Calculated properties

## tetragonal CaHfIr(100) in P4/nmm, 6.7 Å thin film
r2SCAN results
density of states N(E) averaged over approximately E$_{F}$ ± 0.2 eV: 1.032 states/eV per atom

## PtNi4CuAl4 in Amm2, (010) surface, 7.6 Å film
HSE06 results
density of states N(E) averaged over approximately E$_{F}$ ± 0.2 eV: 0.377 states/eV per atom